Computed values

Formula  System  Functional  Remark  Result
the aqueous cleavage of the Si-O bond of SiH2(GeH3)-OH (a cluster model of SiGe) by HF with H3O⁺  3 further explicit waters, etchant at 1 mol/L, its parts already together, associative path  PBE0-D3(BJ)/SMD//B3LYP-D4  this method missed its lab check; no saddle was found, so a constrained structure stands in for it  ΔG(isolated reactants → transition state 2) for cleavage of the Si–O bond at 25 °C 17.5 kJ mol⁻¹
HF attack on the Si-O bond of Si(C(CH$_3$)$_3$)(OH)$_2$-OSiH$_3$ in water (cluster model of a low-k dielectric or a silane monolayer)  3 additional explicit water molecules, 1 M etchant, associative mechanism  ωB97M-V/C-PCM//B3LYP-D4  this method missed its lab check; in ωB97M-V/SMD it lies below a neighboring minimum, so is no barrier from that side  G$_{rel}$ of the 2nd TS (H transfer, 25 °C, reference: reactants at infinite separation) 68.7 kJ mol⁻¹; Gibbs free energy of TS3 (Si-O bond cleavage) relative to the separated reactants at 25 °C 54.2 kJ mol⁻¹
In–O bond-breaking reaction of the In$_2$O$_3$ model cluster In(OH)$_2$(H$_2$O)-OIn(OH)$_2$(H$_2$O) with HO$_2$⁻ (O–O bond retained) in water  with 3 extra explicit water molecules and 1 M etchant, route where the new group first attaches to the metal  PBE0-D3(BJ)/SMD//B3LYP-D4  this method missed its lab check; in ωB97M-V/SMD it lies below a neighboring minimum, so is no barrier from that side; includes the metal's uptake of water; the metal may hold too few waters; forms with a further bridge, which can be much lower, were left out  G$_{rel}$ of the 2nd TS (H transfer, 25 °C, reference: reactants at infinite separation) -61.2 kJ mol⁻¹
aqueous TaO(OH)$_2$-OTaO(OH)$_2$ + HF$_2$⁻ reaction (Ta–O cleavage, Ta$_2$O$_5$ cluster model)  without additional explicit water molecules, etchant 1 mol L⁻¹, route in which the metal binds the incoming group first  LC-ωPBE-D3(BJ)/SMD//B3LYP-D4  this method missed its lab check; in ωB97M-V/SMD it lies below a neighboring minimum, so is no barrier from that side; includes the metal's uptake of water; the metal may hold too few waters; with so few waters the separated reactants lie too high, so the etchant seems too reactive; forms with a further bridge, which can be much lower, were left out  Gibbs free energy of TS2 (Ta–F bond formation with H transfer) relative to the separated reactants at 25 °C -43.3 kJ mol⁻¹
F⁻ attack on a SiF$_3$-NHCH$_3$ cluster representing SiCN with Si–N bond rupture in aqueous medium  3 additional explicit water molecules, 1 M etchant, associative mechanism  ωB97M-V/SMD//B3LYP-D4  this method missed its lab check; in ωB97M-V/SMD it lies below a neighboring minimum, so is no barrier from that side  free energy of the second transition state (formation of the Si–O bond) relative to the isolated reactants at 25 °C 10.4 kJ mol⁻¹; Gibbs energy ΔG of transition state 3 (involving 3 hydrogen transfers) at 25 °C referenced to the reactants at infinite separation 9.9 kJ mol⁻¹
aqueous cleavage of the Ge-Si bond of Ge(OH)-Si at a corner of a ten-atom cage cut from silicon and capped with H, as on a (111) face, with Si elsewhere (a cluster model of SiGe) by OH⁻  3 additional explicit water molecules, 1 M etchant, associative mechanism  r2SCAN-D4/SMD//B3LYP-D4  this method missed its lab check; no saddle was found, so a constrained structure stands in for it  ΔG(isolated reactants → transition state 2) for cleavage of the Ge–Si bond at 25 °C 77.2 kJ mol⁻¹
the aqueous cleavage of the Sn-O bond of SnF3-OSn(OH)3 (a cluster model of SnO2) by F⁻  3 further explicit waters, etchant at 1 mol/L, a path on which the metal first binds the new group  PBE0-D3(BJ)/SMD//B3LYP-D4  this method missed its lab check; no saddle was found, so a constrained structure stands in for it; includes the metal's uptake of water; the metal may hold too few waters; forms with a further bridge, which can be much lower, were left out  ΔG(isolated reactants → transition state 2) for cleavage of the Sn–O bond at 25 °C -105.5 kJ mol⁻¹
the aqueous oxidation of the Si-H bond of SiH(OH)2-H by peracetic acid  3 further explicit waters, etchant at 1 mol/L, multistep oxidation  ωB97M-V/C-PCM//B3LYP-D4  this method missed its lab check; in ωB97M-V/SMD it lies below a neighboring minimum, so is no barrier from that side  Gibbs free energy change from the isolated reactants to the second transition state (involving 2 H transfers) at 25 °C 75.3 kJ mol⁻¹